Q: What does WC give for a Ca dopant on a Na site (Ca_Na) (next to 4 F and 2 H) in cubic Na₄HF₃ (space group No. 221) (1 in 16) (remark: doubtful)?
A: The net spin moment of the cell is 0.272 μB and the largest spin moment on one atom is 0.003 μB.

Q: What does LDA give for a Ti dopant on a Bi site (Ti_Bi) in orthorhombic Ca₂BiAsO₆ (space group No. 36) (1 in 4)?
A: The net spin moment of the cell is 1 μB and the largest spin moment on one atom is 0.957 μB.

Task: estimate the SOGGA result for a Zr dopant on a Ti site (Zr_Ti) in tetragonal TiWNiCu (space group No. 99) (12.5% Zr).
Answer: net spin moment of the cell 0.000 μB and largest spin moment on one atom 0.000 μB

Q: What does HSE06 give for a Ga dopant on a Sn site (Ga_Sn) in rhombohedral zinc hexafluorostannate (space group No. 148) (1 in 4)?
A: The net spin moment of the cell is 1 μB and the largest spin moment on one atom is 0.100 μB.

Task: estimate the r2SCAN result for a neutral vacancy on the Ga sublattice (V_Ga) in trigonal Pb₃Ga₃Ge₂SbO₁₄ (space group No. 150) (46-atom cell).
Answer: net spin moment of the cell 1 μB and largest spin moment on one atom 0.207 μB

Task: estimate the rev-vdW-DF2 result for a Zn dopant on an In site (Zn_In) (next to 1 In and 3 S) in trigonal In₂Ga₂SSe₃ (space group No. 156) (1 in 8) (remark: doubtful: the moment doesn't fit the electron count, so bands are partly filled on this k-mesh).
Answer: net spin moment of the cell 0.545 μB and largest spin moment on one atom 0.026 μB

Q: What does BEEF-vdW give for a Fe dopant on a Co site (Fe_Co) in monoclinic LaCoN₃ (space group No. 12) (12.5% Fe)?
A: The net spin moment of the cell is 0.998 μB and the largest spin moment on one atom is 1.097 μB.

Task: estimate the BLYP result for Pb substituting for Li in LiMnO2 (space group Fddd) (1 in 8).
Answer: net spin moment of the cell 1 μB and largest spin moment on one atom 4.321 μB

Task: estimate the PBEsol result for a neutral H interstitial (Hᵢ) in melilite-type Ba₂CoGe₂O₇ (24-atom cell).
Answer: net spin moment of the cell 5 μB and largest spin moment on one atom 2.394 μB

Q: What does vdW-DF-cx+U give for a W dopant on a vanadium site (W_V) in tetragonal lanthanum orthovanadate (25% W)?
A: The net spin moment of the cell is 0.999 μB and the largest spin moment on one atom is 0.385 μB.

Task: estimate the LAK result for a neutral vacancy on the Fe sublattice (V_Fe) in tetragonal CsFeF₄ (space group No. 129) (24-atom cell) (remark: not the ground state).
Answer: net spin moment of the cell 14 μB and largest spin moment on one atom 4.314 μB

Task: estimate the r2SCAN result for a neutral vacancy on the Sn sublattice (V_Sn) in tetragonal FeCoSn₄ (space group No. 97) (24-atom cell) (remark: doubtful).
Answer: net spin moment of the cell 14.03 μB

Task: estimate the PBEsol result for a Ra dopant on a Cs site (Ra_Cs) in cubic Cs₂KMoF₆ (space group No. 225) (1 in 6) (remark: doubtful: the cell isn't fully relaxed).
Answer: net spin moment of the cell 8 μB and largest spin moment on one atom 1.866 μB

Task: estimate the PBEsol result for Ta substituting for Zr in SrLa2ZrO6 (space group R3) (1 in 4).
Answer: net spin moment of the cell 1 μB and largest spin moment on one atom 0.261 μB

Task: estimate the LDA result for an As dopant on a Sn site (As_Sn) (2-fold site) in orthorhombic CaSn₂O₄ (space group No. 74) (8.33% As).
Answer: net spin moment of the cell 1 μB and largest spin moment on one atom 0.757 μB

Task: estimate the PBEsol result for Mo substituting for Nb in Sr2AlNbO6 (space group Fm-3m) (1 in 4).
Answer: net spin moment of the cell 1 μB and largest spin moment on one atom 0.531 μB

Q: What does PBEsol give for a neutral Cs interstitial (Csᵢ) in monoclinic CsCaMnCl₆ (space group No. 5) (27-atom cell)?
A: The net spin moment of the cell is 13 μB and the largest spin moment on one atom is 4.079 μB.

Q: What does HSE06 give for neutral Mo on the Se site (Mo_Se) (site 3 of 4) in a sheet of WMo₃Se₄Te₄ (72-atom cell)?
A: The net spin moment of the cell is 2 μB and the largest spin moment on one atom is 2.002 μB.

Q: What does PBEsol give for Bi substituting for Se in Na3NbS2Se2 (space group Fmm2) (1 in 8)?
A: The net spin moment of the cell is 1 μB and the largest spin moment on one atom is 0.292 μB.

Q: What does r2SCAN+rVV10 give for a Ca dopant on a Sn site (Ca_Sn) in alpha-PbO2-type tin(IV) oxide (1 in 8)?
A: The net spin moment of the cell is 2 μB and the largest spin moment on one atom is 0.524 μB.

Q: What does r2SCAN+D3(BJ) give for a neutral vacancy on the Sr sublattice (V_Sr) (site 3 of 3) in triclinic Sr₃Ga₃N₅ (space group No. 2) (44-atom cell)?
A: The net spin moment of the cell is 2 μB and the largest spin moment on one atom is 0.611 μB.

Q: What does TASK give for a vanadium dopant on a Si site in monoclinic SiWO₅ (space group No. 15) (1 in 4)?
A: The net spin moment of the cell is 0.994 μB and the largest spin moment on one atom is 0.409 μB.

Task: estimate the r2SCAN result for an In dopant on a Ge site (In_Ge) in monoclinic strontium orthogermanate (space group No. 14) (1 in 4).
Answer: net spin moment of the cell 1 μB and largest spin moment on one atom 0.550 μB

Q: What does TM give for Hf substituting for Sc in MgScCrS4 (space group Imma) (1 in 4) (remark: doubtful: the moment doesn't fit the electron count, so bands are partly filled on this k-mesh)?
A: The net spin moment of the cell is 12.56 μB and the largest spin moment on one atom is 3.040 μB.